PET-OMAD-S (machine-learned potential) run on Mg₃Zn₈Al (Cm, monoclinic), neutral Al-on-Zn antisite (Al_Zn) (site 2 of 4), 36-atom cell, chemical potentials of the pure elements finished: formation energy = 0.29 eV
HSE run on Nb2VO6 (P42/mnm), neutral O vacancy (site 2 of 2), 36-atom cell, from the pure elements (remark: not the ground state; doubtful: it includes the strain energy of another functional's geometry) finished: formation energy = 6.13 eV
r²SCAN run on Ru₂Rh (P3̄m1, trigonal), neutral Ru vacancy (V_Ru) (next to 12 Ru), 54-site supercell, μ_Rh at the Rh-rich limit (remark: doubtful) finished: formation energy = 2.68 eV
r2SCAN+SOC run on Nb₂CN (P3m1, trigonal), neutral Nb vacancy (V_Nb) (site 2 of 4), 32-atom cell, chemical potentials of the pure elements finished: formation energy = 2.82 eV